Simulation summary

Bi3Sn3Cu5Au in P3m1, neutral vacancy on the Cu sublattice (site 4 of 5), 36-atom simulation cell, with respect to the elemental phases; r2SCAN; defect formation energy: 0.40 eV
Hf3Se2, neutral vacancy on the Hf sublattice (10-fold site) in a sheet, in the hafnium-rich limit, using a cell of 20 atoms; WC (remark: doubtful: it includes the strain energy of another functional's geometry); defect formation energy: 3.74 eV
Al5InSc2N8 in Pm, neutral vacancy on the N sublattice (site 5 of 8), 32-atom simulation cell, with respect to the elemental phases; r²SCAN+D3(BJ)-ATM (remark: doubtful: it includes the strain energy of another functional's geometry); defect formation energy: 2.94 eV
AlNi8Zr3 in Cm, neutral vacancy on the Ni sublattice (site 1 of 4), 36-atom simulation cell, with respect to the elemental phases; r²SCAN+rVV10 (remark: doubtful: it includes the strain energy of another functional's geometry); defect formation energy: 1.87 eV
SnNb4C2S in P-6m2, neutral vacancy on the Sn sublattice, 32-atom simulation cell, with respect to the elemental phases; BEEF-vdW (remark: doubtful: it includes the strain energy of another functional's geometry); defect formation energy: 1.61 eV
C49-titanium disilicide, neutral vacancy on the Ti sublattice, in the titanium-rich limit, using a cell of 30 atoms; OFR2 (remark: doubtful: it includes the strain energy of another functional's geometry); defect formation energy: 2.85 eV
SnGaPt4 in P4/mmm, neutral vacancy on the Sn sublattice, 24-atom simulation cell, with respect to the elemental phases; r2SCAN; defect formation energy: 3.88 eV
GaInMg2Ba in I4mm, neutral C interstitial defect, 25-atom simulation cell, with respect to the elemental phases; MS-PBEl (remark: doubtful: it includes the strain energy of another functional's geometry); defect formation energy: 2.03 eV
InCs2F5 in P4/mmm, neutral vacancy on the In sublattice, 32-atom simulation cell, with respect to the elemental phases; r2SCAN; defect formation energy: 13.82 eV
Ir5Mg2B2As in P4/mbm, neutral As-on-Mg antisite defect, 40-atom simulation cell, with respect to the elemental phases; PBEsol; defect formation energy: 2.57 eV
In2LaCsBr6 in R3, neutral vacancy on the Cs sublattice, 40-atom simulation cell, with respect to the elemental phases; optPBE-vdW (remark: doubtful: it includes the strain energy of another functional's geometry); defect formation energy: 3.63 eV
Ge2Bi2S2Te3 in R3m, neutral vacancy on the Te sublattice (next to 3 Ge), 36-atom simulation cell, with respect to the elemental phases; r²SCAN+rVV10; defect formation energy: 2.59 eV
Zn4CdMgS6 in P3m1, neutral Mg-on-Zn antisite defect (site 3 of 4), 36-atom simulation cell, with respect to the elemental phases; HSE06 (remark: doubtful: it includes the strain energy of another functional's geometry); defect formation energy: -1.17 eV
Cu2Ti3CrS8 in R-3m, neutral Cu-on-Ti antisite, 28-atom cell, from the pure elements; PBEsol (remark: not the ground state); defect formation energy: 3.95 eV
Cr3W in Fm-3m, neutral O interstitial defect, in the tungsten-rich limit, using a cell of 32 atoms; PBEsol; defect formation energy: -0.74 eV
SnGa2Sc5 in Fmmm, neutral Sc-on-Ga antisite defect, 32-atom simulation cell, with respect to the elemental phases; LDA (remark: doubtful: it includes the strain energy of another functional's geometry); defect formation energy: 2.53 eV
ZnAg2La5 in I4/mcm, neutral vacancy on the Zn sublattice, 32-atom simulation cell, with respect to the elemental phases; HSE06 (remark: doubtful: it includes the strain energy of another functional's geometry); defect formation energy: 1.07 eV
Co5Nb in F-43m, neutral vacancy on the Co sublattice (16-fold site), in the niobium-rich limit, using a cell of 24 atoms; r2SCAN (remark: doubtful: it includes the strain energy of another functional's geometry); defect formation energy: 2.01 eV
Ta2Ba3NaO9 in P-3m1, neutral Na-on-Ba antisite defect (site 1 of 2), 30-atom simulation cell, with respect to the elemental phases; PET-OMat-S (machine-learned potential); defect formation energy: 4.76 eV
Ga4In3As7 in R3, neutral vacancy on the In sublattice, 28-atom simulation cell, with respect to the elemental phases; optB88-vdW (remark: doubtful: it includes the strain energy of another functional's geometry); defect formation energy: 2.50 eV
Ir2SrSi2 in I4/mmm, neutral Ir-on-Si antisite defect, 45-atom simulation cell, with respect to the elemental phases; r²SCAN+SOC (remark: doubtful: it includes the strain energy of another functional's geometry); defect formation energy: 2.41 eV
PtPd3Ni4Si8 in Pm, neutral Si vacancy (site 5 of 6), 32-atom cell, from the pure elements; r2SCAN; defect formation energy: 1.14 eV
WTi2Si2C5 in R3m, neutral W-on-Si antisite (site 1 of 2), 40-atom cell, from the pure elements; r2SCAN; defect formation energy: 1.40 eV
BiSeO3Cl in P212121, neutral O vacancy (site 3 of 3), 24-atom cell, from the pure elements; r2SCAN; defect formation energy: 2.51 eV
MoNb2TaSe8 in Pmm2, neutral Mo-on-Se antisite defect (site 4 of 4), 24-atom simulation cell, with respect to the elemental phases; r²SCAN+rVV10; defect formation energy: 4.13 eV
InAl2N3 in Cc, neutral N vacancy (site 2 of 3), 36-atom cell, from the pure elements; LDA (remark: doubtful: it includes the strain energy of another functional's geometry); defect formation energy: 4.79 eV
SnZrS3Te in P3m1, neutral vacancy on the S sublattice (site 2 of 3), 24-atom simulation cell, with respect to the elemental phases; r2SCAN (remark: doubtful: it includes the strain energy of another functional's geometry); defect formation energy: 1.82 eV
Zn3Cd2Mg3S8 in Pm, neutral Mg-on-Cd antisite defect (site 2 of 2), 32-atom simulation cell, with respect to the elemental phases; PBEsol; defect formation energy: -1.62 eV
Sc4SnC2Se in P-6m2, neutral Se-on-Sn antisite, 32-atom cell, from the pure elements; HSE06 (remark: doubtful: it includes the strain energy of another functional's geometry); defect formation energy: -0.71 eV
MoPt2Ge3 in Pmc21, neutral Pt vacancy (10-fold site), 24-atom cell, from the pure elements; HSE06 (remark: doubtful: it includes the strain energy of another functional's geometry); defect formation energy: 2.08 eV
Al3RhIr2Zr3 in P31m, neutral C interstitial defect, 27-atom simulation cell, with respect to the elemental phases; HSE06 (remark: doubtful: it includes the strain energy of another functional's geometry); defect formation energy: 0.99 eV
La2Cl5At in Pm, neutral Cl-on-At antisite defect, 32-atom simulation cell, with respect to the elemental phases; r²SCAN+D3(BJ)-ATM (remark: doubtful: it includes the strain energy of another functional's geometry); defect formation energy: -1.31 eV